{"compound": "KCd(CO3)F", "space_group": "P-6c2", "method": "r²SCAN", "rigidity modulus [GPa]": 20.6, "Young modulus [GPa]": 54.4, "transverse contraction ratio": 0.32, "ρ_calc [g/cm^3]": 3.78, "B [GPa]": 50.3, "universal anisotropy index A^U": 0.53}
{"compound": "Ca3MgNi8", "space_group": "R3m", "method": "r²SCAN", "rigidity modulus [GPa]": 50.2, "Young modulus [GPa]": 130, "transverse contraction ratio": 0.30, "ρ_calc [g/cm^3]": 5.87, "B [GPa]": 108, "universal anisotropy index A^U": 0.16}
{"compound": "RuPd", "space_group": "P4/nmm", "method": "r²SCAN", "rigidity modulus [GPa]": 117, "Young modulus [GPa]": 300, "transverse contraction ratio": 0.29, "ρ_calc [g/cm^3]": 12.1, "B [GPa]": 236, "universal anisotropy index A^U": 0.40}
{"compound": "SrAg4In", "space_group": "F-43m", "method": "r²SCAN", "rigidity modulus [GPa]": 24.0, "Young modulus [GPa]": 64.4, "transverse contraction ratio": 0.34, "ρ_calc [g/cm^3]": 8.19, "B [GPa]": 68.4, "universal anisotropy index A^U": 0.30}
{"compound": "Zr8Ga4CN3", "space_group": "P-3m1", "method": "r²SCAN", "rigidity modulus [GPa]": 97.3, "Young modulus [GPa]": 240, "transverse contraction ratio": 0.23, "ρ_calc [g/cm^3]": 6.76, "B [GPa]": 150, "universal anisotropy index A^U": 0.05}
{"compound": "Sc2ZrN2", "space_group": "R-3m", "method": "r²SCAN", "rigidity modulus [GPa]": 61.9, "Young modulus [GPa]": 162, "transverse contraction ratio": 0.30, "ρ_calc [g/cm^3]": 4.80, "B [GPa]": 136, "universal anisotropy index A^U": 4.8}
{"compound": "MgPd9Bi2", "space_group": "P4/mmm", "method": "r²SCAN", "rigidity modulus [GPa]": 50.1, "Young modulus [GPa]": 135, "transverse contraction ratio": 0.34, "ρ_calc [g/cm^3]": 11.7, "B [GPa]": 144, "universal anisotropy index A^U": 0.31}
{"compound": "La4ZnSe3", "space_group": "I4/mmm", "method": "r²SCAN+rVV10", "rigidity modulus [GPa]": 35.2, "Young modulus [GPa]": 89.9, "transverse contraction ratio": 0.28, "ρ_calc [g/cm^3]": 6.22, "B [GPa]": 67.0, "universal anisotropy index A^U": 1.8}